formula & method & remark & energy of the proposed path's top above the separately adsorbed reactants [eV] \\
\hline
reaction Ti(CH3CH(CH3)O)2* + H* → Ti(CH3CH(CH3)O)* + CH3CH(CH3)OH* on Si/Ti-terminated C54-TiSi2(131) (axes a < b < c) & rev-vdW-DF2 & this method missed its lab check; no saddle was found on the path & 2.17 \\